Calculated properties

Crystal & Space group & System & Theory & Remark & Maximum zone-center phonon frequency (no LO-TO splitting) [cm^-1] \\
\hline
InGaB2Sb4 & Amm2 & - & DFT (PBEsol) & without LO-TO splitting & 502 \\
Hg$_3$CdTe$_4$ & No. 121 & +6.75% shear strain between [001] and [110] & DFT (r2SCAN) & without LO-TO splitting & 146 \\